DFT results

PET-MAD, on structures that it relaxed and DFT didn't predicts that the (101) surface plane of Sc₂Pt₃Si₅ (Ibam) (remark: on (101), S next to Sc, H to Pt and Sc) has a ΔE‡(H₂S* dissociation, MLIP//MLIP) of 0.16 eV and a transition-state energy ETS for dissociative adsorption of H₂S (ML force field for both relaxation and energies) of -0.61 eV.
PET-MAD, on structures that it relaxed and DFT didn't gives the (112) surface plane of tetragonal Ru₂Ge₃ (remark: on (112), next to Ru) a ΔE‡(H₂S* dissociation, MLIP//MLIP) of 0.51 eV, a transition-state energy ETS for dissociative adsorption of H₂S (ML force field for both relaxation and energies) of -0.92 eV and a MLIP energy of adjacent coadsorbed H₂S fragments (MLIP-relaxed structures) of -1.31 eV.